{"compound": "Ga dangling bond (backed by three N) with added F near the interface of SiO2 on the polar faces of Al0.25Ga0.75N", "system": "0.5 Å inside Al₀.₂₅Ga₀.₇₅N from interface 1, where its (0001) metal face meets SiO₂", "method": "HSE", "remark": "one site in one model; the site was built around H, so may be tight; a lower structure may be missing; the passivant doesn't stay bonded at the defect; the defect moves or rebonds away from this site; not checked against measurements", "binding energy (positive if bound) relative to interstitial F 4.8 Å into the Al0.25Ga0.75N (Fermi level at the VBM of Al0.25Ga0.75N) [eV]": 1.82, "binding energy (positive if bound) relative to interstitial F 4.8 Å into the Al0.25Ga0.75N (Fermi level at mid-gap of Al0.25Ga0.75N) [eV]": 4.15, "binding energy (positive if bound) relative to interstitial F 4.8 Å into the Al0.25Ga0.75N (Fermi level at the CBM of Al0.25Ga0.75N) [eV]": 3.54}